Calculated properties

PBEsol on HSE06 geometries gives the Be_{Ga}–As_{N} complex in wurtzite GaN [P63mc] (charge 0, spin 1/2, about Cs symmetry, nucleus: Ga with 3 N at 1.92 to 1.94 Å and 1 As at 2.30 Å, 2.3 Å from the atom with the most spin, mean of 2 alike) a C_Q(⁶⁹Ga) of 8.32 MHz and an atomic spin population (Voronoi partitioning) of 0.018 electrons.

PBEsol on HSE06 geometries predicts that the Li_{i}–Zn_{Ga} complex in β-Ga2O3 [C2/m] (charge +1, spin 1/2, on the Ga site with 4 O at a mean 1.84 Å, about C1 symmetry, nucleus: Ga with 4 O at 1.82 to 1.88 Å, 3.12 Å from the atom with the most spin) has a C_Q(⁶⁹Ga) of 21.1 MHz and an atomic spin population (Voronoi partitioning) of -0.002 electrons.